silicon aluminum zirconium strontium oxynitride glass (Al/(Si+Al+Zr+Sr) = 0.23, Zr/(Si+Al+Zr+Sr) = 0.23, Sr/(Si+Al+Zr+Sr) = 0.12, N/(N+O) = 0.44) / r2SCAN+rVV10 (remark: a learned potential made the glass) / harmonic lattice specific heat CV at 500 K: 0.710 J/g·K / harmonic lattice specific heat CV at 600 K: 0.748 J/g·K